Task: estimate the r2SCAN on HSE06 geometries result for Mn on Ga's site next to Si on Ga's site in wurtzite GaN (P63mc) (charge 0, spin 5/2, about Cs symmetry, nucleus: Ga with 4 N at 1.90 to 2.03 Å, 3.17 Å from the atom with the most spin, mean of 2 alike) (remark: the isotropic part lacks core polarization; in a test radical the isotropic part was over 25% off the all-electron value).
Answer: isotropic hf interaction constant a of ⁶⁹Ga 11.0 MHz and ⁶⁹Ga anisotropic hyperfine parameter b (A∥ = a + 2b) 0.60 MHz

Task: estimate the r2SCAN on HSE06 geometries result for As on the Ga site complexed with O incorporated on the As sublattice in zinc-blende GaAs (F-43m) (charge 0, spin 1/2, about C3v symmetry, nucleus: Ga with 4 As at 2.45 to 2.49 Å, 6.82 Å from the atom with the most spin, mean of 6 alike) (remark: this charge is never the stable one; the cell is far too small for this state; the isotropic part lacks core polarization; in a test radical the isotropic part was over 25% off the all-electron value).
Answer: isotropic hf interaction constant a of ⁶⁹Ga 116 MHz and ⁶⁹Ga anisotropic hyperfine parameter b (A∥ = a + 2b) 2.04 MHz

Task: estimate the PBEsol on HSE06 geometries result for Ge incorporated on the Ga sublattice complexed with the O self-interstitial in β-Ga2O3 (charge 0, spin 1/2, on the Ga site with 4 O at a mean 1.84 Å, about C1 symmetry, nucleus: Ga with 6 O at 1.93 to 2.07 Å, 2.89 Å from the atom with the most spin) (remark: this charge is never the stable one; the isotropic part lacks core polarization).
Answer: isotropic hf interaction constant a of ⁶⁹Ga -21.4 MHz and ⁶⁹Ga anisotropic hyperfine parameter b (A∥ = a + 2b) -0.50 MHz